Computed values

4H-SiC (P63mc), complex of a Cl substitutional on C and a P substitutional on C, 4H polytype, charge -1, spin 1/2, on the hexagonal site of C and the quasi-cubic site of C, about C1 symmetry; r2SCAN on HSE06 geometries (remark: probably depends on the cell's size); summed spin population Σρ(C): 0.28 electrons; summed spin population Σρ(Cl): 0.02 electrons; summed spin population Σρ(P): 0.00 electrons; summed spin population Σρ(Si): 0.70 electrons